Calculated properties

r2SCAN predicts that TiAlScO5 (P-1) has a magnetic moment per atom of 0.00 μ_B/atom. r2SCAN gives WHfBaO6 (Pnnm) a magnetic moment per atom of 0.00 μ_B/atom. r2SCAN gives Pr2Cd6O10 (Cmc21) (remark: 4f moments left out) a magnetic moment per atom of 0.00 μ_B/atom. r2SCAN predicts that InZn2Co (Cmmm) has a magnetic moment per atom of 0.25 μ_B/atom. r2SCAN predicts that W2InN5 (Cmcm) has a magnetic moment per atom of 0.00 μ_B/atom. r2SCAN gives TiNiSiO5 (Pnma) a magnetic moment per atom of 0.00 μ_B/atom. r2SCAN gives IrHfPtO6 (P312) a magnetic moment per atom of 0.00 μ_B/atom. PBEsol gives CoRe3 (Pm-3n) a magnetic moment per atom of 0.00 μ_B/atom.